An O atom (bonded to 3 In and 1 Ga; 3.18 Å from the defect) at interstitial H (charge -1; as a hydroxyl; nearest metals Zn at 2.5 Å, Zn at 2.6 Å, In at 2.6 Å, In at 2.8 Å and Ga at 2.9 Å) in amorphous InGaZnO4 (a-InGaZnO4) was studied in r2SCAN meta-GGA (remark: such values missed their lab check; a learned potential made the glass; metals trap two of the electrons, and in HSE06 such forms are almost never as stable as charge +1; includes a lasting rearrangement of the glass; the sign means little, as η is near 1), where its electric quadrupole coupling constant C_Q of the O-17 nucleus equals 2.19 MHz and its quadrupolar asymmetry parameter ηQ equals 0.90.